DFT-r2SCAN run on Mg₈SiGe₃ (Pm3̄m, cubic), V(Ge)⁰ defect, 24-atom supercell, elemental reference states finished: formation enthalpy = 2.88 eV